Within HSE, the Al–Si complex (Al_B–Si_B) in h-boron nitride [No. 194] (at the measured lattice, charge 0, spin 1/2, about C1 symmetry, nucleus: B with 3 N at 1.43 to 1.46 Å, 2.62 Å from the atom with the most spin) (remark: in a test radical the isotropic part was over 25% off the all-electron value) is found to have an a_iso(¹¹B) of -1.59 MHz and a b(¹¹B) (A∥ = a + 2b) of 0.61 MHz.